DFT results

## HfTaNbN₃ (space group P3m1, trigonal), neutral Va(Hf) (site 1 of 2), 48-atom supercell, referenced to the pure elements
r2SCAN results
E_form: 1.39 eV